Simulation summary

Q: What does rev-vdW-DF2 give for CH3C(CH)C(CH2)CH3(ads) on Ru(10-15)?
A: The shortest adsorbate-to-substrate C–Ru bond distance is 2.11 Å, the shortest adsorbate-to-substrate H–Ru bond distance is 1.77 Å, the C–H bond distance in the adsorbate is 1.25 Å and the longest intra-adsorbate C-C bond length is 1.52 Å.